crystal	space group	case	method	result
Rb2TlKH4	Cmmm, #65	-	revPBE0	calculated energy gap 2.98 eV
Sc3YAl2N6	P-3m1	-	SCAN0	calculated energy gap 2.09 eV
Zr3ZnGa3Ge2	P-62m	-	MACE-MPA-0 (machine-learned potential)	elastic constant C44 64.22 GPa; Poisson's ratio (Hill) 0.372
ordered In0.5Ga0.5P0.5As0.5	Pmm2, #25	uniaxial strain ∥ [001]: -1.2%	vdW-DF-C09	elastic strain energy 0.684 meV/atom; uniaxial stress σ (positive in tension) -0.731 GPa
RuPt2Zn	I-4m2, #119	-	DFT-PBEsol	elastic constant C13 210.2 GPa; elastic constant C33 344.2 GPa; elastic constant C44 132.8 GPa; ħω_p (directional average) 3.064 eV; in-plane Drude plasma frequency 3.224 eV; intraband plasma frequency ω_p (E ∥ c) 2.717 eV
ordered Hf0.25Ti0.75RhAs	P-43m, #215	-	DFT (r2SCAN)	average volume per atom 17.2 A^3/atom
ordered Hg0.25Cd0.75S0.25Te0.75	R3m, #160	-	r²SCAN+rVV10	E_f -0.46 eV/atom
Ti2NbC2Si	P-6m2, #187	-	DFT (r2SCAN)	calculated energy gap 0.00 eV